Computed values

| Crystal | Space group | Theory | Result |
|---|---|---|---|
| Be4 Cr1 O5 | P4_2/mmc | r2SCAN+U | computed least direct gap 2.50 eV |
| AgCl2 | P2/c | HSE06 | computed least direct gap 1.28 eV; density 3.36 g/cm³ |